Relaxed structures from a DFT study of Ga on Al's site near the interface of amorphous Al2O3 on amorphous In3GaZn2O8

They can include metastable forms and reference structures, such as a clean host or a free molecule. Learned potentials proposed many of the starting structures, and made any amorphous part.

A periodic cell (Al51Ga11In30O158Zn20), relaxed in r2SCAN:
270
Lattice="11 0 0 0 11 0 0 0 26.1985" pbc="T T T"
O 0.367 10.127 0.192
In 8.304 3.495 0.307
O 7.521 9.444 0.258
In 2.535 3.758 0.607
O 5.57 7.111 0.618
Zn 6.882 0.2 0.829
Zn 3.554 0.376 0.767
O 9.254 5.18 0.986
Ga 5.737 5.222 1.058
In 3.489 7.449 1.092
In 9.386 9.139 1.121
O 5.952 3.169 1.156
O 1.34 7.768 1.172
O 3.854 5.208 1.42
In 0.108 6.058 1.426
Zn 0.039 2.475 1.573
O 9.171 2.257 1.707
O 3.282 9.702 1.723
O 3.295 2.064 1.911
Zn 1.342 9.745 1.945
O 1.034 4.01 2.267
O 9.433 7.497 2.435
O 5.846 0.111 2.467
O 0.86 0.835 2.549
O 8.85 10.547 2.591
Zn 8.465 5.713 2.682
In 5.324 2.129 2.82
O 6.534 5.617 2.769
O 3.958 7.284 3.153
Zn 4.129 5.202 3.412
Ga 10.34 0.137 3.497
Ga 2.34 1.565 3.458
Zn 8.866 2.755 3.523
In 4.312 9.491 3.545
O 0.585 6.541 3.624
O 0.244 9.473 3.624
O 7.161 1.987 3.953
O 9.448 4.528 4.019
Ga 10.196 7.75 4.136
O 4.713 3.549 4.235
O 6.168 8.939 4.222
In 7.283 10.714 4.176
O 3.575 0.416 4.27
In 0.658 4.462 4.316
Zn 2.338 7.152 4.284
O 10.028 1.524 4.614
In 6.438 6.901 4.573
O 2.669 5.319 4.83
O 1.783 2.604 4.872
O 8.552 7.153 5.052
O 2.986 8.75 5.207
Zn 1.206 9.503 5.35
O 8.851 10.173 5.608
In 6.35 2.898 5.651
O 6.869 5.01 5.698
O 10.871 8.123 5.903
Zn 4.339 0.522 6.046
O 6.384 0.516 6.015
In 8.978 5.032 6.066
In 3.195 3.889 6.153
O 0.124 4.86 6.318
O 5.197 6.967 6.29
In 9.156 1.056 6.49
Zn 1.216 1.589 6.485
O 4.555 2.387 6.634
O 8.169 2.981 6.783
O 1.263 10.668 6.837
In 8.9 8.434 6.884
Zn 0.425 6.593 7.061
In 3.924 8.306 7.121
Zn 5.888 5.506 7.33
O 10.662 1.925 7.512
O 4.324 10.348 7.629
O 2.154 2.858 7.701
O 9.399 6.455 7.669
O 1.832 7.793 7.849
O 7.193 8.777 8.047
In 6.457 10.799 8.038
O 4.212 4.735 8.093
Ga 0.963 9.497 8.191
O 8.388 0.589 8.435
In 4.014 2.581 8.713
O 10.215 9.174 8.772
O 5.972 1.756 8.943
In 7.818 2.81 8.887
O 6.881 4.852 8.933
In 0.406 3.03 9.031
Zn 8.681 5.645 9.267
O 4.385 8.092 9.258
O 9.524 3.907 9.728
Zn 2.361 7.555 9.789
O 1.827 9.707 9.823
In 3.964 10.165 9.883
O 3.254 1.137 10.044
In 6.592 8.225 9.982
In 4.907 5.212 10.057
O 6.084 10.27 10.228
In 9.269 0.144 10.251
Ga 10.207 8.088 10.323
O 10.857 1.429 10.426
O 1.844 3.674 10.367
O 8.553 7.237 10.435
O 0.595 6.935 10.553
Zn 1.476 0.46 10.671
O 4.651 3.28 10.745
O 8.003 1.78 10.912
Zn 6.011 1.703 10.957
O 3.258 6.313 11.03
O 6.053 6.523 11.175
O 9.898 9.541 11.53
Ga 3.032 2.696 11.575
In 1.493 5.286 11.671
In 9.373 3.071 11.856
O 3.711 9.528 12.001
Zn 7.912 6.382 12.146
In 4.501 7.485 12.316
O 2.09 1.263 12.355
O 10.863 4.362 12.572
O 7.957 4.522 12.57
O 5.261 1.274 12.678
O 6.239 8.621 12.655
O 2.83 4.067 12.826
Zn 5.479 10.386 12.786
O 9.996 1.478 13.265
Ga 9.909 8.935 13.305
O 8.667 7.572 13.507
Ga 0.809 1.372 13.626
O 0.6 8.215 13.621
In 2.417 9.417 13.618
O 3.367 7.509 14.004
Ga 5.838 2.087 14.206
O 5.638 3.933 14.187
Al 0.048 4.229 14.309
Al 7.502 4.222 14.253
Zn 3.786 4.52 14.339
O 7.65 2.433 14.489
In 7.106 8.543 14.577
O 1.204 10.835 14.552
O 6.309 10.486 14.65
O 0.863 2.763 14.796
O 1.255 5.394 14.797
O 9.398 9.929 14.807
O 9.443 4.519 15.002
Ga 0.763 7.128 15.106
In 9.101 1.103 15.203
O 7.244 5.682 15.352
O 3.084 9.427 15.672
O 5.183 1.595 15.915
O 3.986 5.781 15.867
O 10.098 7.271 15.943
Al 3.653 7.675 15.87
O 5.591 7.682 15.906
Al 8.927 5.923 15.973
Al 6.09 0.085 16.272
O 2.916 3.516 16.291
Al 9.684 8.994 16.341
Al 1.783 10.483 16.256
Al 5.711 5.84 16.372
Al 2.218 5.221 16.528
O 1.962 7.104 16.47
Al 1.172 2.603 16.576
O 7.991 8.545 16.625
O 10.308 2.009 16.743
O 7.775 0.404 16.778
O 2.015 1.093 16.869
O 0.242 9.705 16.942
Al 4.447 2.882 16.952
O 0.503 4.252 17.123
O 5.668 4.179 17.215
O 5.449 9.875 17.383
Al 9.719 3.538 17.465
O 8.825 5.12 17.542
Al 6.455 8.282 17.485
O 7.965 2.859 17.869
O 6.58 6.41 17.945
O 3.943 7.767 17.886
Al 7.199 4.439 18.116
O 2.549 10.219 18.217
O 2.47 5.294 18.334
Al 7.869 1.196 18.353
O 4.149 2.005 18.44
Al 4.071 9.423 18.372
Al 2.488 1.095 18.708
Al 0.793 9.595 18.679
O 1.364 2.538 18.774
Al 2.67 6.953 18.824
Al 1.074 4.369 19.034
O 6.426 0.585 19.197
O 1.29 7.982 19.175
O 6.771 8.557 19.243
O 10.107 3.458 19.262
O 10.108 9.077 19.283
O 9.278 0.85 19.381
O 10.99 5.721 19.499
O 0.751 0.188 19.569
Al 10.832 1.83 19.551
Al 7.168 6.823 19.669
Al 5.016 1.539 19.945
O 7.437 4.745 19.874
Al 10.629 7.422 19.92
Al 9.377 5.03 20.006
O 8.875 6.808 20.037
O 4.493 9.389 20.157
Al 6.342 9.994 20.316
Al 9.436 10.329 20.285
O 3.309 0.872 20.4
O 3.401 6.78 20.455
O 1.841 4.276 20.831
O 5.847 2.851 20.927
O 5.892 6.413 20.859
O 7.932 10.192 21.105
Al 4.766 7.772 21.25
O 0.406 1.899 21.282
Al 6.07 4.663 21.289
O 5.517 0.377 21.421
Al 0.912 0.186 21.475
Al 2.913 5.498 21.55
Al 3.747 10.483 21.505
O 0.092 7.437 21.641
O 2.038 9.823 21.565
O 9.72 4.681 21.726
O 10.374 10.397 21.758
O 6.114 8.777 21.966
Al 1.373 3.095 22.055
O 4.324 4.587 22.17
Al 6.391 1.725 22.251
Al 1.664 8.144 22.383
Al 0.108 5.763 22.544
O 3.594 8.248 22.567
O 8.089 2.146 22.686
O 1.891 6.304 22.732
Al 7.525 9.488 22.669
O 7.119 4.781 22.807
Al 8.68 3.877 22.904
O 2.761 2.4 22.965
O 0.669 4.064 23.286
O 3.924 10.886 23.331
O 0.976 0.42 23.453
Al 4.103 3.426 23.501
O 8.964 8.849 23.484
Al 10.432 9.969 23.451
O 7.004 10.964 23.649
O 5.544 2.384 23.676
Al 2.611 0.883 23.889
O 0.728 8.79 23.873
O 10.118 5.956 23.993
O 4.985 6.381 24.092
Al 8.319 1.205 24.226
Al 6.534 5.705 24.231
Al 4.103 7.842 24.193
Al 5.348 10.73 24.379
O 9.265 3.504 24.546
Al 9.277 7.367 24.485
O 9.771 0.275 24.57
O 7.558 7.053 24.832
O 5.347 9.026 24.818
Al 10.966 4.086 24.89
Al 0.462 0.701 25.348
O 3.98 3.399 25.282
O 2.791 8.026 25.343
O 2.292 0.768 25.575
Al 5.65 2.583 25.597
O 6.564 4.547 25.57
Al 1 8.44 25.643
O 7.416 1.745 25.651
O 5.144 0.737 25.83
O 0.331 2.447 25.802
Al 6.533 8.154 25.819
O 10.227 7.846 25.88
O 1.037 5.026 25.968

A periodic cell (Al51Ga11In30O158Zn20, charge -1, net moment 1 μB), relaxed in r2SCAN:
270
Lattice="11 0 0 0 11 0 0 0 26.1985" pbc="T T T"
O 7.53 9.467 0.24
O 0.334 10.066 0.19
In 8.232 3.509 0.397
In 2.547 3.752 0.641
O 5.539 7.156 0.624
Zn 6.929 0.235 0.812
Zn 3.582 0.349 0.771
O 9.216 5.184 0.992
Ga 5.726 5.264 1.05
In 3.46 7.456 1.094
O 1.306 7.726 1.144
In 9.385 9.101 1.093
O 5.96 3.182 1.151
O 3.848 5.22 1.413
In 0.09 6.013 1.424
Zn 0.045 2.414 1.619
O 9.175 2.244 1.714
O 3.268 9.679 1.724
O 3.289 2.044 1.903
Zn 1.331 9.714 1.948
O 1.026 3.986 2.258
O 5.857 0.116 2.428
O 9.446 7.482 2.416
O 0.864 0.789 2.562
O 8.86 10.523 2.572
Zn 8.46 5.718 2.713
In 5.325 2.121 2.813
O 6.524 5.628 2.755
O 3.937 7.274 3.151
Zn 4.149 5.21 3.421
Ga 10.329 0.088 3.526
Ga 2.346 1.536 3.463
Zn 8.879 2.736 3.542
O 0.586 6.514 3.611
O 0.25 9.435 3.624
In 4.301 9.467 3.553
O 7.165 1.978 3.943
O 9.453 4.516 4.016
Ga 10.206 7.729 4.128
O 4.722 3.545 4.218
O 6.172 8.931 4.196
In 7.281 10.707 4.158
O 3.6 0.405 4.26
In 0.664 4.443 4.322
Zn 2.329 7.136 4.302
O 10.046 1.509 4.611
In 6.443 6.899 4.585
O 2.67 5.302 4.822
O 1.791 2.589 4.867
O 8.561 7.14 5.031
O 2.985 8.739 5.211
Zn 1.204 9.485 5.362
In 6.35 2.892 5.645
O 8.878 10.165 5.571
O 6.871 5.006 5.693
O 10.88 8.097 5.898
Zn 4.349 0.511 6.048
O 6.397 0.504 6.009
In 8.982 5.014 6.072
In 3.194 3.892 6.168
O 0.131 4.844 6.322
O 5.19 6.96 6.289
In 9.155 1.044 6.488
Zn 1.22 1.579 6.487
O 4.555 2.38 6.625
O 8.172 2.975 6.775
O 1.262 10.658 6.841
In 8.911 8.43 6.875
Zn 0.426 6.577 7.078
In 3.922 8.299 7.133
Zn 5.893 5.504 7.331
O 10.662 1.917 7.508
O 4.326 10.345 7.635
O 2.155 2.847 7.705
O 9.398 6.447 7.664
O 1.831 7.783 7.859
O 7.195 8.773 8.027
In 6.459 10.794 8.043
O 4.213 4.724 8.089
Ga 0.964 9.489 8.201
O 8.388 0.591 8.435
In 4.017 2.571 8.711
O 10.214 9.159 8.771
O 5.971 1.749 8.945
In 7.819 2.807 8.884
O 6.882 4.849 8.934
In 0.401 3.027 9.028
Zn 8.682 5.644 9.267
O 4.388 8.084 9.268
O 9.526 3.909 9.734
Zn 2.363 7.546 9.798
O 1.828 9.704 9.832
In 3.965 10.164 9.889
In 6.596 8.212 9.965
O 3.247 1.139 10.052
In 4.908 5.213 10.055
O 6.087 10.258 10.242
In 9.25 0.137 10.265
Ga 10.211 8.083 10.328
O 10.841 1.434 10.437
O 1.835 3.666 10.376
O 8.557 7.228 10.445
O 0.599 6.928 10.565
Zn 1.459 0.457 10.668
O 4.652 3.279 10.748
O 7.996 1.791 10.921
Zn 6.011 1.72 10.962
O 3.26 6.305 11.042
O 6.059 6.515 11.19
O 9.916 9.53 11.546
Ga 3.029 2.685 11.568
In 1.491 5.279 11.677
In 9.382 3.074 11.853
O 3.72 9.525 12.008
Zn 7.906 6.379 12.154
In 4.506 7.482 12.319
O 2.089 1.249 12.356
O 10.856 4.371 12.597
O 7.975 4.523 12.609
O 5.262 1.268 12.685
O 6.245 8.613 12.679
O 2.827 4.05 12.83
Zn 5.498 10.382 12.764
O 9.999 1.481 13.278
Ga 9.914 8.917 13.311
O 8.674 7.553 13.533
Ga 0.813 1.369 13.626
O 0.609 8.213 13.64
In 2.422 9.42 13.619
O 3.369 7.512 14.013
Ga 5.84 2.066 14.216
O 5.634 3.916 14.208
Al 0.058 4.226 14.328
Al 7.487 4.207 14.271
Zn 3.782 4.505 14.341
O 7.649 2.423 14.511
In 7.116 8.554 14.584
O 1.21 10.837 14.562
O 6.321 10.5 14.656
O 0.885 2.76 14.795
O 1.269 5.394 14.803
O 9.4 9.918 14.814
O 9.47 4.49 15.082
Ga 0.775 7.126 15.118
In 9.11 1.092 15.203
O 7.253 5.662 15.376
O 3.091 9.427 15.684
O 5.19 1.59 15.934
O 3.989 5.779 15.869
Al 3.657 7.673 15.869
O 5.597 7.679 15.91
Al 8.932 5.93 15.996
O 10.111 7.269 15.963
Al 6.102 0.084 16.283
O 2.93 3.514 16.293
Al 1.792 10.487 16.257
Al 5.71 5.839 16.377
Al 9.691 8.992 16.351
Al 2.228 5.218 16.533
O 1.97 7.101 16.486
Al 1.19 2.6 16.573
O 7.998 8.536 16.635
O 10.327 2.002 16.737
O 7.79 0.396 16.783
O 2.035 1.095 16.873
O 0.251 9.71 16.942
Al 4.455 2.881 16.962
O 0.524 4.253 17.109
O 5.667 4.182 17.225
Al 9.729 3.551 17.413
O 5.455 9.871 17.385
Al 6.458 8.277 17.489
O 8.837 5.141 17.579
O 7.973 2.872 17.835
O 6.576 6.412 17.949
O 3.947 7.762 17.896
Al 7.199 4.444 18.116
O 2.555 10.226 18.226
Al 7.875 1.214 18.344
O 2.48 5.289 18.342
Al 4.072 9.421 18.368
O 4.157 2.02 18.457
Al 2.501 1.105 18.714
Al 0.799 9.605 18.678
O 1.377 2.545 18.775
Al 2.665 6.953 18.827
Al 1.068 4.372 19.025
O 6.428 0.608 19.178
O 10.124 3.465 19.214
O 1.292 7.994 19.175
O 6.764 8.559 19.246
O 10.105 9.088 19.266
O 9.28 0.866 19.37
O 10.993 5.743 19.449
Al 10.835 1.841 19.537
O 0.748 0.196 19.563
Al 7.16 6.824 19.675
O 7.43 4.752 19.87
Al 9.379 5.035 19.936
Al 10.621 7.431 19.899
Al 5.029 1.562 19.968
O 8.872 6.813 20.017
O 4.487 9.397 20.153
Al 6.334 10.012 20.299
Al 9.433 10.342 20.269
O 3.299 0.895 20.41
O 3.381 6.786 20.47
O 1.811 4.295 20.85
O 5.883 6.42 20.865
O 5.858 2.857 20.961
O 7.926 10.213 21.081
O 0.401 1.903 21.272
Al 6.082 4.664 21.306
Al 4.759 7.783 21.256
O 5.519 0.393 21.396
Al 0.911 0.192 21.468
Al 3.748 10.503 21.491
O 9.769 4.656 21.63
Al 2.892 5.51 21.571
O 0.075 7.447 21.622
O 2.037 9.827 21.552
O 10.369 10.404 21.742
O 6.101 8.805 21.97
Al 1.339 3.107 22.064
O 4.309 4.602 22.182
Al 6.449 1.706 22.296
Al 1.644 8.15 22.371
Al 0.048 5.763 22.51
O 3.57 8.24 22.567
O 8.118 2.28 22.677
O 1.831 6.295 22.749
Al 7.495 9.571 22.665
O 7.128 4.854 22.822
O 2.728 2.426 22.992
Al 8.756 4.072 22.959
O 0.593 4.047 23.31
O 3.931 10.909 23.303
O 0.981 0.422 23.434
Al 10.394 9.984 23.436
Al 4.096 3.433 23.504
O 8.919 8.892 23.477
O 6.983 0.082 23.578
O 5.54 2.41 23.68
O 9.79 5.889 23.787
Al 2.612 0.88 23.881
O 0.694 8.795 23.853
O 4.939 6.403 24.108
Al 6.496 5.748 24.237
Al 4.088 7.882 24.198
Al 8.483 1.48 24.251
Al 9.193 7.374 24.43
Al 5.364 10.785 24.354
O 9.785 0.312 24.56
O 9.289 3.353 24.582
O 7.495 7.103 24.84
O 5.333 9.077 24.807
Al 0.019 3.855 24.947
O 3.965 3.397 25.289
O 2.765 8.036 25.334
Al 0.489 0.608 25.352
O 2.31 0.649 25.559
Al 5.642 2.588 25.59
O 6.552 4.586 25.571
Al 0.971 8.404 25.619
O 7.419 1.776 25.653
O 5.145 0.761 25.821
O 0.392 2.331 25.847
O 10.209 7.777 25.804
Al 6.5 8.205 25.829
O 0.984 4.95 25.95

A periodic cell (Al51Ga11In30O158Zn20), relaxed in r2SCAN:
270
Lattice="11 0 0 0 11 0 0 0 26.1985" pbc="T T T"
O 7.535 9.477 0.248
O 0.331 10.07 0.209
In 8.236 3.521 0.401
In 2.551 3.748 0.647
O 5.539 7.166 0.63
Zn 6.933 0.241 0.815
Zn 3.596 0.34 0.778
O 9.22 5.186 1.013
Ga 5.727 5.274 1.052
In 3.462 7.457 1.106
In 9.39 9.11 1.087
O 5.97 3.195 1.154
O 1.31 7.734 1.161
O 3.849 5.221 1.42
In 0.086 6.03 1.427
Zn 0.043 2.421 1.629
O 9.174 2.242 1.714
O 3.27 9.675 1.741
O 3.289 2.039 1.913
Zn 1.334 9.719 1.959
O 1.033 3.98 2.272
O 5.847 0.114 2.431
O 9.442 7.493 2.416
O 0.86 0.792 2.564
O 8.85 10.524 2.574
Zn 8.454 5.73 2.721
In 5.329 2.123 2.797
O 6.521 5.636 2.761
O 3.93 7.265 3.168
Zn 4.125 5.193 3.423
Ga 10.323 0.095 3.512
Ga 2.337 1.544 3.471
Zn 8.865 2.735 3.537
O 0.569 6.513 3.62
O 0.241 9.442 3.633
In 4.282 9.458 3.573
O 7.159 1.971 3.942
O 9.438 4.511 4.019
Ga 10.192 7.736 4.127
O 4.71 3.529 4.205
O 6.153 8.924 4.206
In 7.263 10.702 4.151
O 3.547 0.376 4.274
In 0.647 4.438 4.32
Zn 2.31 7.126 4.299
O 10.043 1.509 4.604
In 6.417 6.891 4.582
O 2.656 5.293 4.828
O 1.771 2.583 4.883
O 8.541 7.134 5.021
O 2.949 8.723 5.225
Zn 1.181 9.493 5.374
In 6.314 2.884 5.63
O 8.846 10.165 5.572
O 6.85 5.001 5.689
O 10.851 8.1 5.904
Zn 4.304 0.508 6.048
O 6.336 0.488 5.979
In 8.96 4.998 6.069
In 3.145 3.896 6.196
O 0.112 4.846 6.313
O 5.155 6.937 6.277
In 9.163 1.047 6.472
Zn 1.181 1.59 6.513
O 4.517 2.381 6.613
O 8.135 2.955 6.744
In 8.882 8.415 6.857
O 1.193 10.66 6.86
Zn 0.391 6.57 7.073
In 3.886 8.265 7.132
Zn 5.861 5.486 7.326
O 10.622 1.977 7.517
O 4.289 10.312 7.616
O 2.125 2.838 7.728
O 9.366 6.431 7.66
O 1.793 7.762 7.868
O 7.162 8.739 7.994
In 6.426 10.759 7.996
O 4.172 4.723 8.082
Ga 0.937 9.471 8.211
O 8.356 0.55 8.373
In 3.996 2.552 8.702
In 7.779 2.774 8.847
O 10.181 9.153 8.78
O 5.946 1.71 8.903
O 6.834 4.824 8.918
In 0.385 3.023 9.092
O 4.365 8.044 9.249
Zn 8.645 5.599 9.258
O 9.45 3.85 9.697
Zn 2.292 7.502 9.817
O 1.811 9.659 9.838
In 6.563 8.174 9.927
In 3.948 10.122 9.873
O 3.247 1.095 10.019
In 4.839 5.197 10.061
In 9.265 0.074 10.158
O 6.072 10.22 10.193
Ga 10.167 8.047 10.332
O 10.844 1.355 10.386
O 1.849 3.716 10.383
O 8.509 7.201 10.409
O 0.538 6.891 10.594
Zn 1.474 0.43 10.666
O 4.648 3.242 10.713
Zn 5.967 1.631 10.914
O 7.957 1.672 10.864
O 3.215 6.304 11.06
O 6.018 6.502 11.161
O 9.83 9.519 11.495
Ga 3.015 2.705 11.552
In 9.245 2.951 11.839
In 1.455 5.287 11.827
O 3.734 9.539 12.002
Zn 7.879 6.386 12.141
O 2.093 1.258 12.329
In 4.482 7.482 12.306
O 10.841 4.029 12.417
O 7.946 4.525 12.576
O 5.299 1.238 12.678
O 6.244 8.578 12.676
O 2.913 4.037 12.83
Zn 5.521 10.355 12.779
O 10.001 1.4 13.287
Ga 9.893 8.986 13.279
O 8.695 7.572 13.493
Ga 0.819 1.428 13.6
O 0.619 8.409 13.604
In 2.459 9.501 13.638
O 1.008 5.614 14.022
O 3.384 7.553 14.012
Al 10.969 4.225 14.144
Ga 5.877 2.06 14.195
O 5.667 3.906 14.229
Al 7.513 4.22 14.259
Zn 3.821 4.478 14.362
O 7.689 2.423 14.462
In 7.123 8.516 14.581
O 1.29 10.949 14.591
O 0.918 2.869 14.73
O 6.339 10.467 14.664
O 9.4 9.932 14.814
Ga 0.762 7.132 14.933
O 9.448 4.518 14.996
In 9.127 1.086 15.204
O 7.267 5.706 15.34
O 3.047 9.399 15.723
O 5.231 1.58 15.92
O 4.033 5.771 15.889
Al 8.959 5.961 15.94
O 10.149 7.283 15.889
Al 3.637 7.652 15.857
O 5.601 7.689 15.934
Al 6.131 0.071 16.284
O 2.994 3.528 16.28
O 1.934 6.915 16.298
Al 9.729 8.989 16.323
Al 1.802 10.533 16.281
Al 5.754 5.857 16.378
Al 1.211 2.648 16.489
O 8.037 8.52 16.627
O 10.372 2.07 16.686
Al 2.367 5.194 16.697
O 7.814 0.409 16.788
O 2.039 1.154 16.89
O 0.26 9.74 16.948
Al 4.526 2.874 16.951
O 0.636 4.32 17.038
O 5.72 4.189 17.213
Al 9.761 3.581 17.405
O 5.47 9.866 17.391
O 8.87 5.16 17.519
Al 6.502 8.291 17.489
O 8.02 2.892 17.834
O 3.861 7.768 17.878
O 6.604 6.422 17.954
Al 7.245 4.466 18.11
O 2.567 10.272 18.225
Al 7.896 1.235 18.346
Al 4.067 9.426 18.354
O 4.191 2.047 18.454
O 2.54 5.309 18.454
Al 2.525 1.155 18.719
Al 0.81 9.639 18.684
O 1.411 2.592 18.828
Al 2.688 6.979 18.94
Al 1.091 4.39 19.087
O 6.448 0.625 19.171
O 10.175 3.51 19.193
O 1.307 8.02 19.167
O 6.789 8.57 19.247
O 10.126 9.114 19.284
O 9.305 0.903 19.372
O 0.016 5.773 19.447
O 0.761 0.226 19.576
Al 10.864 1.872 19.552
Al 7.183 6.838 19.685
O 7.472 4.771 19.866
Al 10.639 7.46 19.91
Al 5.054 1.579 19.97
Al 9.408 5.062 19.959
O 8.896 6.834 20.032
O 4.501 9.4 20.147
Al 6.35 10.027 20.292
Al 9.452 10.376 20.274
O 3.327 0.919 20.407
O 3.396 6.814 20.55
O 1.806 4.341 20.909
O 5.899 6.428 20.867
O 5.886 2.872 20.966
O 7.941 10.237 21.077
O 0.405 1.927 21.293
Al 6.105 4.675 21.316
Al 4.79 7.803 21.295
O 5.541 0.405 21.393
Al 0.92 0.213 21.48
Al 3.764 10.522 21.488
O 9.806 4.66 21.639
Al 2.91 5.529 21.646
O 0.119 7.452 21.628
O 2.05 9.852 21.558
O 10.378 10.426 21.754
O 6.129 8.819 21.976
Al 1.343 3.122 22.096
O 4.33 4.605 22.207
Al 6.473 1.717 22.302
Al 1.668 8.177 22.395
Al 0.078 5.779 22.533
O 3.59 8.287 22.591
O 8.137 2.303 22.692
Al 7.52 9.594 22.663
O 7.149 4.873 22.829
O 1.854 6.326 22.814
O 2.734 2.432 23.009
Al 8.783 4.102 22.978
O 0.609 4.068 23.343
O 3.951 10.932 23.303
O 0.986 0.436 23.448
Al 10.409 10.007 23.447
Al 4.11 3.426 23.516
O 8.937 8.91 23.483
O 7.001 0.099 23.58
O 5.555 2.411 23.689
O 9.786 5.901 23.781
Al 2.622 0.88 23.891
O 0.706 8.818 23.868
O 4.955 6.433 24.099
Al 6.507 5.766 24.24
Al 4.097 7.906 24.218
Al 8.498 1.497 24.261
Al 9.2 7.388 24.431
Al 5.379 10.803 24.356
O 9.797 0.328 24.58
O 9.306 3.368 24.604
O 5.34 9.099 24.825
O 7.505 7.118 24.851
Al 0.034 3.861 24.973
O 3.974 3.397 25.301
Al 0.501 0.614 25.368
O 2.773 8.048 25.353
O 2.322 0.632 25.569
Al 5.653 2.592 25.596
O 6.557 4.606 25.578
Al 0.979 8.411 25.63
O 7.427 1.788 25.66
O 5.157 0.769 25.833
O 10.221 7.775 25.81
Al 6.504 8.216 25.837
O 0.425 2.339 25.865
O 0.99 4.962 25.974
